First-principles data

formula & symmetry & system & functional & remark & theoretical band gap [eV] & measured \\
\hline
In3AlO6 & Cmc21 & - & HSE & - & 2.4 & - \\
Ba$_{2}$ZrS$_{2}$Te$_{2}$ & I4/mmm, no. 139 & uniaxially strained by +1.5% along [001] & HSE & - & 0.6 & - \\
TiNi$_{6}$Ga & P4/mmm, no. 123 & lattice fixed to that of CoNi$_{6}$Ga & HSE & - & 0.0 & - \\
As$_{2}$O$_{3}$ & R3m, no. 160 & uniaxially strained by -3% along [1$\bar{1}$00] & r²SCANh & - & 4.5 & unstrained As2O3 (monoclinic, P21/c): band gap 4.0 eV \\
CaAu$_{2}$Sn$_{7}$ & I4/mmm, no. 139 & uniaxially strained by +2.25% along [001] & MS0 & - & 0.0 & - \\
Cs$_{2}$NiTeO$_{6}$ & P$\bar{3}$m1, no. 164 & under an applied pressure of 4 GPa & GW (G₀W₀@r²SCAN) & - & 3.9 & - \\
Y$_{4}$Au$_{3}$Zn & P4/mmm, no. 123 & biaxially strained by -3% in the (001) plane, cell otherwise fixed & HSE & - & 0.0 & - \\
C$_{2}$HgN$_{2}$Te$_{2}$ & C2/m, no. 12 & - & DD-PBE0 & - & 2.5 & - \\
MnCuZn$_{6}$ & Fm$\bar{3}$m, no. 225 & - & vdW-DF-C09 & not the ground state & 0.0 & - \\
CaMgGe$_{2}$P$_{4}$ & I$\bar{4}$, no. 82 & lattice fixed to that of CaMgSi$_{2}$P$_{4}$ & HSE & - & 1.5 & - \\
Hf$_{2}$NbSe$_{2}$Te$_{4}$ & P3m1, no. 156 & (0001) plane strained biaxially by +4.5% & HSE06+D3(BJ) & - & 0.0 & - \\
Nb$_{3}$SnGe$_{5}$ & C2, no. 5 & lattice fixed to that of V$_{3}$SnGe$_{5}$ & HSE & - & 0.0 & - \\